We ran GGA-PBEsol on Sn4Pt3RhLa2 (P-4m2, #115) and found that its formation energy per atom is -0.88 eV per atom.
When Na2PtS2 (Immm) is calculated with r²SCAN, the formation energy per atom is -1.03 eV per atom.
We ran TPSS on BaPdAgGa (R3m) (remark: doubtful: it includes the strain energy of another functional's geometry) and found that its formation energy per atom is -0.43 eV per atom.
When PbGe13Si2 (P3m1, #156) is calculated with PET-OMAD-S (machine-learned potential), the formation energy per atom is 0.07 eV per atom.
When BiBa2AsO2Te3 (Cm, #8) is calculated with MACE-MPA-0 (machine-learned potential), the formation energy per atom is -1.40 eV per atom.
When Mn2Pt3 (I4/mmm) is calculated with GGA-PBEsol (remark: not the ground state), the formation energy per atom is -0.23 eV per atom.
When ScInSeTe2 (R-3m) (R-3m order with 33% unlike pairs) is calculated with r²SCAN+D3(BJ), the formation energy per atom is -0.98 eV per atom.
We ran SOGGA on Ga10NiLa2 (I4/mmm, #139) and found that its formation energy per atom is -0.54 eV per atom.
When K2CuAgHf2O6 (Amm2) is calculated with GGA-PBEsol, the formation energy per atom is -2.10 eV per atom.
When Sr2Pt4Si3 (I-4m2) is calculated with LAK (remark: doubtful: it includes the strain energy of another functional's geometry), the formation energy per atom is -0.92 eV per atom.
We ran GGA-PBEsol on PtTaHf2Si4 (Pmm2, #25) and found that its formation energy per atom is -0.47 eV per atom.
When Sr3Li2Fe2O5Se2 (I4/mmm) is calculated with GGA-PBEsol, the formation energy per atom is -1.92 eV per atom.
When TlAg2RbSe2 (P-3m1, #164) is calculated with HSE, the formation energy per atom is -0.56 eV per atom.
When AgCaTe2 (P4/mmm, #123) is calculated with r²SCAN, the formation energy per atom is -0.87 eV per atom.
When cubic MoC (Fm-3m) is calculated with r²SCAN, the formation energy per atom is 0.10 eV per atom. In the lab, MoC (phase not stated) shows a formation enthalpy of -2 kcal/mol, or -0.0434 eV/atom (298 K).
We ran r²SCAN on BiInPd4Mn2 (R-3m, #166) and found that its formation energy per atom is -0.43 eV per atom.
We ran MS2 on Hg2ZnS3 (Cc, #9) (remark: doubtful: it includes the strain energy of another functional's geometry) and found that its formation energy per atom is -0.37 eV per atom.
When Pt2VSnSe8 (P2/m, #10) is calculated with SevenNet-l3i5 (machine-learned potential) (remark: doubtful: it includes the strain energy of another functional's geometry), the formation energy per atom is -0.39 eV per atom.
When HfZrSiO6 (P3m1) is calculated with MACE-MPA-0 (machine-learned potential), the formation energy per atom is -2.96 eV per atom.
When RuCr7 (I4/mmm, #139) is calculated with MACE-MPA-0 (machine-learned potential), the formation energy per atom is 0.07 eV per atom.
When Ge7Si5 (Pm) is calculated with PET-MAD-S 1.6 (machine-learned potential), the formation energy per atom is 0.00 eV per atom.
We ran r²SCAN on GaSnNi4Ti2 (P4/mmm, #123) and found that its formation energy per atom is -0.34 eV per atom.
When SnHg5S6 (P2/m) is calculated with mBEEF (remark: doubtful: it includes the strain energy of another functional's geometry), the formation energy per atom is -0.02 eV per atom.
We ran r²SCAN+rVV10 on TlKGe2H6 (Pm, #6) and found that its formation energy per atom is 0.01 eV per atom.